Simulation summary

PBEsol predicts that FePt$_{12}$In$_{3}$ [P4/mmm] has a computed band gap of 0.00 eV.
HSE03 gives BaSnCu2P2 [P-3m1] a computed band gap of 0.00 eV.
HSE06 gives Ag$_{2}$HgGeSe$_{2}$Te$_{2}$ [C2] a computed band gap of 0.70 eV.
optB88-vdW gives TiW$_{3}$CN$_{3}$ [P3m1] a computed band gap of 0.00 eV.
rev-vdW-DF2 gives H$_{4}$GeNBr$_{3}$ [R3] (remark: doubtful: it relaxed to a cell whose proportions differ from the given one's by over 8%) a computed band gap of 1.28 eV.
PBEsol predicts that Mg$_{2}$GaAl$_{3}$O$_{8}$ [R3m] (biaxial ε$_{∥}$ = +1.2%, (10$\bar{1}$0) plane) has a computed band gap of 3.23 eV.
HSE06 gives Pb$_{2}$Sn$_{2}$S$_{3}$Te [Pmm2] (-3.6% [100] uniaxial strain, lateral dimensions fixed) (remark: doubtful: the gap is so narrow that the bands may be crossed or inverted) a computed band gap of 0.12 eV.
TPSSh predicts that InSiO$_{3}$ [P$\bar{3}$1m] ([1$\bar{1}$00] axis strained uniaxially by -3%) has a computed band gap of 3.06 eV.
r2SCAN predicts that Zr$_{2}$Au$_{4}$Cd$_{3}$ [P$\bar{3}$m1] has a computed band gap of 0.00 eV.
HSE06 predicts that PdTl$_{2}$Br$_{4}$Cl$_{2}$ [I4/mmm] has a computed band gap of 1.13 eV.
GW (G₀W₀@PBE) gives YSc2InN4 [P2/m] a computed band gap of 1.53 eV.
TPSS predicts that La$_{4}$O$_{3}$ [I4/mmm] (+1% biaxial strain parallel to (001), zero out-of-plane strain) has a computed band gap of 0.00 eV.
HSE06+D3 gives CTe2 [Pnma] a computed band gap of 1.60 eV.
PBEsol predicts that CdHg$_{4}$Se$_{3}$STe [C222$_{1}$] (biaxial ε$_{∥}$ = -2%, (010) plane) has a computed band gap of 0.00 eV.
r2SCAN-L gives ZrSnPtSe6 [P3m1] (+3% biaxial strain in the (0001) plane) a computed band gap of 0.18 eV.
B1WC predicts that Se$_{2}$Cl [C2/m] has a computed band gap of 1.38 eV.
HSE06+D3 predicts that CBrN [Pmmn] (fixed CIN cell) has a computed band gap of 6.57 eV.
PBEsol+U predicts that K$_{2}$BaMnV$_{2}$O$_{8}$ [P$\bar{3}$m1] (+2% biaxial strain parallel to (11$\bar{2}$0), zero out-of-plane strain) has a computed band gap of 3.01 eV.
SOGGA11-X gives Bi$_{2}$AlS$_{4}$I [C2/m] (biaxial ε$_{∥}$ = +2%, (001) plane) a computed band gap of 3.88 eV.
PBEsol gives PbMgSn$_{2}$SeS$_{3}$ [Cm] a computed band gap of 0.29 eV.
HSE06 gives Zr$_{2}$CoNiSi$_{2}$ [C2/m] (+1.5% [100] uniaxial strain, lateral dimensions fixed) a computed band gap of 0.00 eV.
PBEsol predicts that CsKNa2Mg4Bi4 [I4mm] has a computed band gap of 0.20 eV.
HSE06 gives Sr$_{4}$CaZn [P4/mmm] a computed band gap of 0.00 eV.
evGW0@r2SCAN gives NS (nitrogen monosulfide) [P2$_{1}$/c] a computed band gap of 4.64 eV.